Computed values

transition-state theory on ωB97M-V//r2SCAN+rVV10 gives the reaction MoH2(C5H5)* + H2 → MoH3* + CpH on hydroxylated monoclinic ZrO2(-111), with 4.5 bridging OH per nm², carrying the product of O-H* + MoCp2H2 → O-MoH2(C5H5)* + CpH (at a gas pressure of 10 Pa, in a 1.33 nm² simulation cell) (remark: not checked against measurements; the saddle covers only part of the step) a log10 of the net rate per site in s⁻¹ at 150 °C, ignoring competing reactions of -12.1, a log10 of the net rate per site in s⁻¹ at 250 °C, ignoring competing reactions of -8.4, a log10 of the net rate per site in s⁻¹ at 350 °C, ignoring competing reactions of -5.9 and a log10 of the net rate per site in s⁻¹ at 450 °C, ignoring competing reactions of -4.2.
rev-vdW-DF2//r2SCAN+rVV10 predicts that the reaction Hf(NMe2)4 → C8H23HfN4* + H* (by C-H scission; Hf(NMe2)4 = tetrakis(dimethylamido)hafnium) at a full inhibitor layer of phenylphosphonic acid (bound by PhPO3H2 → PC6H6O3* + ½ H2; 2.0 per nm²) on bare W(110) surface (cell footprint 1.48 nm²) (remark: not checked against measurements; other bonds change too) has a ΔE, separated reactants → adsorbed products of -1.49 eV.
optB88-vdW//r2SCAN+rVV10 predicts that (1,3-cyclohexadiene)(p-cymene)ruthenium adsorbed on TiN(111) + 1 ML O (next-layer N sites) + 1/3 ML H (on O) (cell footprint 0.93 nm²) (remark: not checked against measurements; crowded by its periodic images) has a molecular adsorption energy (negative if bound) of -1.53 eV.
transition-state theory on rev-vdW-DF2//r2SCAN+rVV10 predicts that the reaction Hf(NMe2)4 → HfC8H24N4(H)* (in which the surface's O-H bond parts, with what it took from the surface in brackets; Hf(NMe2)4 = tetrakis(dimethylamido)hafnium) at a full inhibitor layer of isopropanol (bound by iPrOH + OH* → C3H7O* + H2O; 5.0 per nm²) on amorphous HfO2 with 6.7 OH per nm² (1.19 nm² cell, gas at 10 Pa) (remark: not checked against measurements; one patch of a glass that a learned potential made; with estimated vibrations) has an Arrhenius activation energy E_a with the adsorbed state as initial state, T = 250 °C of 2.18 eV, a log10 of the rate constant from the adsorbed state in s⁻¹ at 250 °C of -11.1 and a log₁₀ of the forward reaction rate per surface site (s⁻¹) at 250 °C, back reaction ignored of -21.1.
HSE06-D3(BJ)//r2SCAN+rVV10 predicts that the reaction Si(NCO)4 → SiC4N4O4* (in which the surface's Si-N bond parts) on NH2/NH-terminated amorphous Si3N4 (4.3 NH2/nm², 4.3 NH/nm²) (cell footprint 1.16 nm²) (remark: not checked against measurements; its edge-sharing tetrahedra may be unusually reactive; one patch of a glass that a learned potential made; the reference surface relaxed to a lower form; the slab has a lower form; the surface rearranged as it relaxed) has a ΔE, separated reactants → adsorbed products of -2.08 eV.
transition-state theory on ωB97M-V//r2SCAN+rVV10 gives tricarbonyl(trimethylenemethane)ruthenium adsorbed on a full inhibitor layer of (dimethylamino)trimethylsilane (bound by SiMe3(NMe2) → SiC3H9* + C2H6N*; 0.7 per nm²) on dried a-SiO2 substrate with strained Si exposed at the surface and free OH at 1.4 groups/nm² (at a gas pressure of 10 Pa, in a 1.45 nm² simulation cell) (remark: not checked against measurements; one patch of a glass that a learned potential made; the slab has a lower form; with estimated vibrations) a log₁₀ of the equilibrium fractional surface coverage of the undissociated molecule at 250 °C, reactions excluded of -6.7.
optB88-vdW//r2SCAN+rVV10 gives the reaction [C6H6N]* + Ru(EtCp)(dmpd) → dmpd* + [C6H6N]Ru(EtCp) (Ru(EtCp)(dmpd) = (2,4-dimethylpentadienyl)(ethylcyclopentadienyl)ruthenium) at a full inhibitor layer of aniline (bound by aniline → C6H6N* + ½ H2; 5.4 per nm²) on bare Cu(111) surface (cell footprint 1.48 nm²) (remark: not checked against measurements; a surface atom is drawn up, over an unknown barrier; from a constrained structure, not a true saddle) a transition-state energy relative to the separated reactants of 2.87 eV and an E_a from the adsorbed state of 3.53 eV.
transition-state theory on rev-vdW-DF2//r2SCAN+rVV10 predicts that bis(1-dimethylamino-2-propoxo)nickel adsorbed on bare Ru(0001) (1.57 nm² cell) (remark: this method missed its lab check on desorption; the adsorbed molecule has a nearly broken bond) has an Arrhenius activation energy for molecular desorption (250 °C) of 2.78 eV, a decadic logarithm of the molecular desorption rate constant in s⁻¹ at 150 °C of -14.7, a decadic logarithm of the molecular desorption rate constant in s⁻¹ at 250 °C of -8.3, a decadic logarithm of the molecular desorption rate constant in s⁻¹ at 350 °C of -4.0 and a decadic logarithm of the molecular desorption rate constant in s⁻¹ at 450 °C of -1.0.